The band of the symmetric N-H stretch of weakly hydrogen-bonded NH2 bonded to Si (one mode per cell) at the reacting site after the step N-H* + SiMe2(NMe2)2 → N-SiMe(NMe2)2* + CH4 on β-Si3N4(0001) with surface densities of 6.0 nm⁻² for NH2 and 6.0 nm⁻² for NH (cell area 1.5 nm²) was studied in rev-vdW-DF2 (remark: not checked against measurements; the product may have lower forms), where its IR band intensity per simulation cell (electric field along the surface normal) equals 24 km/mol.